Calculated properties

Compound & Space group & Case & Theory & Remark & Highest optical phonon frequency at Γ [1/cm] \\
\hline
Bi2FO4Sc & C2/m, no. 12 & on the lattice of Bi2TlO4F & GGA-PBEsol & without LO-TO splitting & 487 \\
B2LaNRh2 & I4/mmm, no. 139 & - & r²SCAN & without LO-TO splitting & 1132 \\